Computed values

formula  symmetry  theory  result
AlInAu2S2Se2  C2, #5  HSE  mean interatomic distance between gold and its 2 nearest neighbouring atoms 2.377 Å
Ga2InAlP3As  Cm, #8  GGA-PBEsol  calculated bandgap energy 1.2 eV